Calculated properties

LiGaTe2 (#160), (11-20)-oriented surface, 19.8 Å film | LDA | electron affinity χ: 5.10 eV
ordered CdSe0.8Te0.2 (#8), bismuth-for-cadmium substitution (Bi_Cd) (next to 4 Se), 1 in 15 | PET-OMat-S (machine-learned potential) | substitution energy E_sub: 1.45 eV